Calculated properties

## KAg$_{2}$SbSe$_{4}$ (I$\bar{4}$2m)
r²SCAN results
volume: 28.9 Å³ per atom

## In$_{4}$SbSe$_{3}$ (I4/mmm)
r²SCAN results
volume: 25.8 Å³ per atom

## TiRuIrSn (Imm2)
r²SCAN results
volume: 15.6 Å³ per atom

## AlBi₂Se₄ (Pbam, #55)
PBEsol results
volume: 25.2 Å³ per atom

## WPt5 (R32)
PET-MAD-S 1.6 (machine-learned potential) results
volume: 15.3 Å³ per atom

## SrPbSe2 (P4/mmm)
HSE06 results
volume: 30.1 Å³ per atom

## Nb$_{2}$VGe$_{6}$ (C222)
r²SCAN results
volume: 15.6 Å³ per atom

## MoSnS$_{4}$ (Pmmn)
r2SCAN+rVV10 results
volume: 20.7 Å³ per atom